amorphous SiO2 with 4.1 OH per nm², reaction C3H9Si* + H2 → C3H10Si + H* at a full inhibitor layer of hexamethyldisilazane (bound by SiMe3(NHSiMe3) + H* → SiC3H9* + SiC3H11N; 2.8 per nm²), 1.45 nm² cell, gas at 10 Pa by transition-state theory on optB88-vdW//r2SCAN+rVV10 (remark: r2SCAN+rVV10 missed its lab check on layers' densities and losses; one patch of a glass that a learned potential made; the slab has a lower form) -> Arrhenius activation energy of the reaction from the adsorbed state (250 °C) 2.46 eV, log10 of the rate constant of the reaction from the adsorbed state in s⁻¹ (250 °C) -14.5, log10 of the reverse rate constant in s⁻¹ (250 °C) -3.0, log10 of the rate constant of desorption of the gaseous product in s⁻¹ (250 °C) 11.6, log10 of the reaction probability per collision (250 °C) -26.1
β-Si3N4(0001) with 6.0 OH/nm² and 6.0 NH/nm², reaction O-H* + RuO4 → O-RuO3(OH)*, 1.50 nm² slab cell, gas phase at 10 Pa by transition-state theory on r2SCAN+rVV10 (remark: this method missed its lab check on sticking probabilities; the slab has a lower form) -> Arrhenius activation energy of the reaction from the adsorbed state (250 °C) 1.20 eV, log10 of the prefactor of the reaction from the adsorbed state in s⁻¹ (250 °C) 12.3, log10 of the rate constant of the reaction from the adsorbed state in s⁻¹ (250 °C) 0.7, log10 of the reverse rate constant in s⁻¹ (250 °C) 11.0, log10 of the forward rate per site in s⁻¹, ignoring the reverse reaction (250 °C) -6.7
amorphous Al2O3 with 7.2 OH per nm², reaction WF6 → WF5* + F* at a full inhibitor layer of bis(dimethylamino)dimethylsilane (bound by SiMe2(NMe2)2 + H* → SiC4H12N* + C2H7N; 1.8 per nm²), 1.11 nm² cell, gas at 10 Pa by transition-state theory on optB88-vdW//r2SCAN+rVV10 (remark: not checked against measurements; from a constrained structure, not a true saddle; one patch of a glass that a learned potential made; other bonds change too; the slab has a lower form; the top may be a constrained point on the way into the layer; with estimated vibrations) -> Arrhenius activation energy of the reaction from the adsorbed state (400 °C) 0.31 eV, log10 of the rate constant of the reaction from the adsorbed state in s⁻¹ (400 °C) 9.5, log10 of the reaction probability per collision (400 °C) -3.4
bare (110) face of tungsten, reaction [C4H10N]* + MoCl5 → Cl* + [C4H10N]MoCl4* at a full inhibitor layer of butylamine (bound by BuNH2 → C4H10N* + ½ H2; 6.1 per nm²), less one molecule per cell,, 1.48 nm² slab cell, gas phase at 10 Pa by transition-state theory on r2SCAN+rVV10 (remark: not checked against measurements; from a constrained structure, not a true saddle; the adsorbed precursor is ionized, so this holds only at about one per cell; the rate leaves out the wait in a deeper state, so may be far too fast; the top may be a constrained point on the way into the layer; with estimated vibrations) -> Arrhenius activation energy of the reaction from the adsorbed state (400 °C) 0.70 eV, log10 of the prefactor of the reaction from the adsorbed state in s⁻¹ (400 °C) 12.2, log10 of the rate constant of the reaction from the adsorbed state in s⁻¹ (400 °C) 6.9
bare (0001) face of ruthenium, reaction Si(nPr)Cl3 → SiC3H7Cl* + Cl* + Cl* (in which further bonds part too; Si(nPr)Cl3 = trichloro(propyl)silane), 1.01 nm² slab cell, gas phase at 10 Pa by transition-state theory on rev-vdW-DF2//r2SCAN+rVV10 (remark: this method missed its lab check on sticking probabilities) -> Arrhenius activation energy of the reaction from the adsorbed state (250 °C) 0.35 eV, log10 of the rate constant of the reaction from the adsorbed state in s⁻¹ (250 °C) 9.0, log10 of the reaction probability per collision (250 °C) -1.4